Computed values

## amorphous In-Ga mixed oxide with a molar In-to-Ga ratio of 1:2, O atom (neighbours Ga at 1.83 Å (which has 4 O), In at 2.07 Å (4 O), In at 2.13 Å (6 O)), defect-free quenched configuration #1
LAK ΔSCF on r²SCAN geometries results
remark: not checked against measurements; a learned potential made the glass
core-level O 1s binding-energy shift (relative to its element's mean in the defect-free film): 0.30 eV

## a-Al₂O₃/a-Si₃N₄ stack, O atom (bonded to 2 Si at 1.70 to 1.78 Å and 1 Al at 1.98 Å; 0.7 Å into the amorphous Si3N4 from the interface) in a stack
HSE06 ΔSCF results
remark: atoms' shifts narrowly missed their lab check; one small model of the interface; the band offset between the layers probably has the wrong sign
core-level O 1s binding-energy shift (relative to the mean line inside the amorphous Al2O3): 1.57 eV

## (2×2)-O_fcc/Ir(111) at θ_O = 0.25, O atom (in C10H10Co2O4; bonded to C; O-C 1.18 Å; one of 2 alike) of reacted dicobalt hexacarbonyl tert-butylacetylene (split into C10H10Co2O4 (on Ir), CO (on Ir and O) and CO2 (with O from the slab, with no bond to the surface)), at a coverage of 0.98/nm²
r²SCAN ΔSCF on r²SCAN+rVV10 geometries results
remark: not checked against measurements; other products may be lower
core-level O 1s binding-energy shift (relative to O bonded to C in gaseous CCTBA, after adding the adsorbate-free surface's work function): -3.28 eV
initial-state part of the O 1s shift (relative to O bonded to C in gaseous CCTBA, after adding the adsorbate-free surface's work function): -0.40 eV
final-state (screening) part of the O 1s shift (relative to O bonded to C in gaseous CCTBA, after adding the adsorbate-free surface's work function): -2.88 eV

## Al₂O₃/GaN(0001), O atom (bonded to 2 Al at 1.72 Å with an angle of 119°; 4.8 Å into the amorphous Al2O3 from the interface at the Ga face (0001) of GaN) in a stack
r²SCAN ΔSCF on HSE06 geometries results
remark: atoms' shifts narrowly missed their lab check; one small model of the interface; the glass has partly ordered
core-level O 1s binding-energy shift (relative to the mean line inside the amorphous Al2O3): -0.86 eV

## clean W(110), O atom (bonded to H and C, and to W of the surface) of intact adsorbed EtOH, at a coverage of 0.88/nm²
RPBE ΔSCF on r²SCAN+rVV10 geometries results
remark: not checked against measurements
core-level O 1s binding-energy shift (relative to O bonded to H and C in gaseous EtOH, after adding the adsorbate-free surface's work function): -0.52 eV

## amorphous InGaZnO₄, O atom (neighbours Ga at 1.88 Å (which has 5 O), Zn at 1.96 Å (4 O), In at 2.18 Å (5 O); 2.68 Å from the defect) at interstitial H (charge -1; as H on metal; nearest metals In at 1.9 Å, In at 1.9 Å, Ga at 2.8 Å, Ga at 2.8 Å and Zn at 3.2 Å)
LAK ΔSCF on r²SCAN geometries results
remark: not checked against measurements; a learned potential made the glass; usually not the lowest form at this charge; includes a lasting rearrangement of the glass; without the cell's charged background, about 0.2 eV higher per unit of positive charge
core-level O 1s binding-energy shift (relative to its element's mean in the defect-free film): -0.89 eV

## amorphous In-Ga-Zn oxide (In:Ga:Zn = 4:2:3), O atom (of a hydroxyl; neighbours In at 2.14 Å (which has 5 O), In at 2.22 Å (6 O); H at 0.974 Å; 0.97 Å from the defect) at interstitial H (charge -1; as a hydroxyl; nearest metals In at 2.6 Å, In at 2.7 Å, In at 3.0 Å, Zn at 3.0 Å and In at 3.2 Å)
HSE06 ΔSCF on r²SCAN geometries results
remark: a learned potential made the glass; metals trap two of the electrons, and in HSE06 such forms are almost never as stable as charge +1; without the cell's charged background, about 0.2 eV higher per unit of positive charge
core-level O 1s binding-energy shift (relative to its element's mean in the defect-free film): 1.14 eV

## bare α-Al2O3(0001), O atom (bonded to C and Ti, and to Al of the surface; one of 3 alike) of intact adsorbed Ti(OiPr)4, coverage 0.73 per nm²
PBEsol ΔSCF on r²SCAN+rVV10 geometries results
remark: not checked against measurements
core-level O 1s binding-energy shift (relative to O bonded to C and Ti in gaseous Ti(OiPr)4): 0.57 eV

## bare NiAl(110) surface, O atom (bonded to C, and to Al of the surface) of intact adsorbed HCOOH, at a coverage of 1.08/nm²
r²SCAN ΔSCF on r²SCAN+rVV10 geometries results
remark: not checked against measurements
core-level O 1s binding-energy shift (relative to O bonded to C in gaseous HCOOH, after adding the adsorbate-free surface's work function): -3.45 eV
initial-state part of the O 1s shift (relative to O bonded to C in gaseous HCOOH, after adding the adsorbate-free surface's work function): 0.26 eV
final-state (screening) part of the O 1s shift (relative to O bonded to C in gaseous HCOOH, after adding the adsorbate-free surface's work function): -3.71 eV

## bare GaN(101̄0) surface, O atom (in Cl2MoO2; bonded to Mo) of reacted MoO2Cl2 (split into ClMoO2 (on Ga and N) and Cl (on Ga)), at a coverage of 1.01/nm²
PBEsol ΔSCF on r²SCAN+rVV10 geometries results
remark: not checked against measurements; other products may be lower; less sure, as electrons probably drifted into a level that the hole pulls down
core-level O 1s binding-energy shift (relative to O bonded to Mo in gaseous MoO2Cl2): -2.35 eV

## amorphous mixed oxide of indium, gallium and zinc in the atomic proportions 2:2:1, O atom (of a hydroxyl; neighbours Ga at 1.83 Å (which has 4 O), In at 2.16 Å (6 O); H at 1.004 Å; 1.0 Å from the defect) at interstitial H (charge +1; as a hydroxyl; nearest metals Ga at 2.3 Å, Ga at 2.5 Å, Ga at 2.6 Å, In at 2.7 Å and In at 3.5 Å)
LAK ΔSCF on r²SCAN geometries results
remark: a learned potential made the glass; includes a lasting rearrangement of the glass; without the cell's charged background, about 0.2 eV higher per unit of positive charge
core-level O 1s binding-energy shift (relative to its element's mean in the defect-free film): 1.53 eV

## amorphous mixed oxide of indium, gallium and zinc in the atomic proportions 1:1:2, O atom (neighbours Zn at 1.88 Å (which has 3 O), Zn at 1.98 Å (4 O), Zn at 2.07 Å (4 O), In at 2.17 Å (6 O); 3.48 Å from the defect) at an O vacancy holding one H (charge -1; as H on metal; the missing O was bonded to 2 In and 2 Zn; nearest metals In at 1.7 Å, Zn at 1.9 Å, Zn at 2.0 Å, Zn at 2.6 Å and Zn at 3.3 Å)
r²SCAN ΔSCF results
remark: not checked against measurements; a learned potential made the glass; it may ionize in a larger cell; metals trap two of the electrons, and in HSE06 such forms are almost never as stable as charge +1; includes a lasting rearrangement of the glass; without the cell's charged background, about 0.2 eV higher per unit of positive charge
core-level O 1s binding-energy shift (relative to its element's mean in the defect-free film): 0.16 eV

## amorphous In-Zn oxide (In:Zn = 1:1), O atom (neighbours In at 2.09 Å (which has 5 O), In at 2.19 Å (6 O), In at 2.28 Å (6 O), In at 2.34 Å (5 O); 2.37 Å from the defect) at an O vacancy (charge +2; the missing O was bonded to 3 In and 1 Zn; nearest metals Zn at 2.1 Å, In at 2.2 Å, In at 2.5 Å, In at 2.7 Å and Zn at 3.4 Å)
r²SCAN ΔSCF results
remark: not checked against measurements; a learned potential made the glass; without the cell's charged background, about 0.2 eV higher per unit of positive charge
core-level O 1s binding-energy shift (relative to its element's mean in the defect-free film): 0.24 eV

## hydroxylated m-ZrO₂(1̄11) slab with 4.5 bridge-bonded OH per nm² of surface, O atom (in C6H17N2OZr; bonded to H and Zr, and to Zr of the surface) of the adsorbed product of the step O-Zr(NEtMe)3* + H2O → O-Zr(NEtMe)2(OH)* + HNEtMe (earlier: Zr(NEtMe)4 binds at O-H and loses NEtMe as HNEtMe), at a coverage of 0.75/nm²
r²SCAN ΔSCF on r²SCAN+rVV10 geometries results
remark: not checked against measurements; the product may have lower forms
core-level O 1s binding-energy shift (relative to O bonded to 2 H in gaseous H2O): -3.37 eV
initial-state part of the O 1s shift (relative to O bonded to 2 H in gaseous H2O): -0.02 eV
final-state (screening) part of the O 1s shift (relative to O bonded to 2 H in gaseous H2O): -3.35 eV

## amorphous In-Ga-Zn oxide (In:Ga:Zn = 3:1:2), O atom (neighbours In at 2.12 Å (which has 5 O), Zn at 2.15 Å (4 O), In at 2.17 Å (6 O), In at 2.29 Å (6 O)), defect-free, quenched sample 6
LAK ΔSCF on r²SCAN geometries results
remark: not checked against measurements; a learned potential made the glass
core-level O 1s binding-energy shift (relative to its element's mean in the defect-free film): -0.08 eV

## dimerized Si(100) (2×1) fully covered by NH₂/H pairs, one per dimer, with the NH₂ groups in line along one side of the row, O atom (in C5H8O2; bonded to H and C; accepting an H bond from N, donating an H bond to O) of reacted acetylacetone (enol) (inserted into a surface Si-Si bond), at a coverage of 0.85/nm²
PBEsol ΔSCF on r²SCAN+rVV10 geometries results
remark: not checked against measurements; other products may be lower
core-level O 1s binding-energy shift (relative to O bonded to H and C in gaseous Hacac): -1.54 eV